DFT results

At the TM level, TiSn2O6 (space group P-31m, #162) shows a volume per atom of 11.4 Å3/atom. According to AM05, SrCaPt2Zn (space group Imm2, #44) has a volume per atom of 21.8 Å3/atom. According to r2SCAN+SOC, TiWC (space group I41md, #109) has a ΔE_f of -0.47 eV atom⁻¹. At the PBEsol level, V3Pb (space group Cmcm, #63) shows a density of 9.546 g/cm³, a mean nearest-neighbor separation of 2.519 Å, an a of 5.589 Å, a b of 10.05 Å, a c lattice constant of 4.460 Å and a mean distance between the vanadium site and the 12 closest atoms of 2.794 Å. At the PBEsol+DMFT level, VCoSi (space group F-43m) shows a calculated E_gap of 0.52 eV. At the PET-OMat-S (machine-learned potential) level, PtNiCu2 (space group I-4m2, #119) shows a bulk elastic modulus of 181 GPa. According to r²SCAN, Cs4AuCuAs2 (space group C2/m, #12) (at 2 GPa) has a lowest zone-center optical phonon frequency (negative if imaginary) of 42.05 cm^-1. According to HSE12, HfNbSe3Te (space group P3m1, #156) has a calculated E_gap of 0.00 eV. According to GFN1-xTB (tight binding), Zr3SSe5 (space group P3m1, #156) (remark: doubtful: it relaxed to a cell whose proportions differ from the given one's by over 8%) has a volume per atom of 24.0 Å3/atom. According to rSCAN, Sb4AlNAs4 (space group I-4) (-0.5% uniaxial strain along [110]) has a calculated E_gap of 0.00 eV. At the r2SCAN+SOC level, ScTaP2 (space group I41/amd) shows a mean density of states in a window of roughly ±0.2 eV centred on E_F of 0.466 states/eV per atom. According to PBEsol, Sc2Zr2FeRuCo2 (space group I4mm, #107) has an aggregate compressional wave velocity V_P of 5.756 km s⁻¹, a shear sound speed (polycrystalline) of 3.029 km s⁻¹ and a Debye temperature from elastic constants of 405.2 K. At the optPBE-vdW level, LiTiRuSb (space group F-43m, #216) (remark: without LO-TO splitting) shows a highest Γ-point phonon frequency of 394 cm^-1. According to r²SCAN, PtRuNi2Si2 (space group P4mm, #99) has an a of 3.500 Å, a c lattice constant of 6.030 Å, a density of 10.56 g/cm³, a mean nearest-neighbor separation of 2.325 Å and a mean Pt–neighbor distance (13 nearest neighbors) of 2.752 Å. At the PBEsol+SOC level, MnS2 (space group R-3m, #166) shows a magnetic moment per atom of 0.98 μB per atom. According to HSE06, SrCa2Se3 (space group P-3m1, #164) has a calculated E_gap of 3.03 eV. According to PBEsol, Ag2ZnPbTe4 (space group I-42m, #121) has a mean density of states in a window of roughly ±0.2 eV centred on E_F of 0.359 states/eV per atom, an arithmetic mean of the Voigt and Reuss shear moduli of 11.63 GPa, an aggregate Young's modulus Y (VRH) of 32.12 GPa, a C11 of 54.99 GPa, a C12 of 39.29 GPa and a C13 of 40.60 GPa. According to r2SCAN+D3(BJ), ZnCdAl2I8 (space group P1, #1) has a ΔE_f of -0.89 eV atom⁻¹. At the AM05 level, RbKPtC2 (space group P3m1) shows a calculated E_gap of 1.01 eV. According to HSE06, ScInGaN3 (space group P3m1, #156) (at 6 GPa) has a calculated direct band gap of 3.110 eV. At the PBEsol level, Rh3PtGa2 (space group P2/m, #10) (remark: without LO-TO splitting) shows a highest Γ-point phonon frequency of 254 cm^-1. According to LDA, Cu2CdGeSeSTe2 (space group Cm, #8) (remark: doubtful: it includes the strain energy of another functional's geometry) has an enthalpy of mixing ΔH_mix from the Fmm2 end members Cu2CdGeSe2Te2 and Cu2CdGeS2Te2 of -1.946 meV atom⁻¹. According to PBEsol, MnGa2Al6 (space group P-62m) (remark: without LO-TO splitting) has a highest Γ-point phonon frequency of 329 cm^-1. At the HSE06+BSE level, BaAl2Ge2O8 (space group P-3, #147) shows a ground-state direct-exciton binding energy of 1.050 eV, a lowest bright exciton energy of 4.989 eV and a refractive index n at 589 nm with electron-hole interaction of 1.715. At the PBEsol+DMFT level, Cr2Ta2C3 (space group C2/m, #12) shows a largest persistent d-electron local moment in the paramagnet of 0.219 μB, a largest equal-time local magnetic moment of any d shell of 1.892 μB and a mass enhancement factor of 1.201. At the PBEsol level, TaTi3Mo4 (space group Pmmm, #47) shows a volume per atom of 15.6 Å3/atom. According to HSE06, ZnSnP2 (space group P-4m2, #115) (+1% biaxial strain in the (001) plane) has a calculated E_gap of 1.30 eV. Experimentally, unstrained ZnSnP2 (I-42d) has a band gap of 1.45 eV (298 K). At the r²SCAN level, Ca2C3 (space group C2/m) shows a ΔE_f of -0.35 eV atom⁻¹. According to HSE06, In4AlN5 (space group I-4m2, #119) has a calculated E_gap of 1.05 eV. According to PET-MAD-S 1.6 (machine-learned potential), KRbIn2As2O (space group Cm, #8) has a volume per atom of 26.8 Å3/atom. According to WC, BaIr2BP (space group I4mm, #107) has a calculated E_gap of 0.00 eV. According to r2SCAN+rVV10, TlGaSSe (space group C2/m) (-1.5% uniaxial strain along [100]) has a calculated direct band gap of 1.095 eV.